Calculated properties

| Formula | System | Functional | Remark | Intrinsic coercive field from the maximum slope of the switching path, forward [MV/cm] | Intrinsic coercive field for backward switching, from the steepest slope of the energy path [MV/cm] |
|---|---|---|---|---|---|
| polar orthorhombic (Pca21) ZrO2 with Y on 6.25% of the cation sites, Ce on 3.12% of the cation sites and compensating vacancies on 1.56% of the O sites | stress-free, one quasi-random Zr29Y2CeO63 cell, uniform polarization reversal with the polar and spacer layers swapping roles | r2SCAN meta-GGA | the same calculation in r2SCAN+rVV10 missed its lab check; real films switch at far lower fields | 6.9 | 4.9 |
| wurtzite AlN with Sc on 25% of the cation sites | (0001) film at -2% biaxial strain, one quasi-random Al36Sc12N48 cell, uniform polarization reversal through the layered hexagonal structure | DFT-LDA | the same calculation in r2SCAN+rVV10 missed its lab check; real films switch at far lower fields | 33.9 | 33.5 |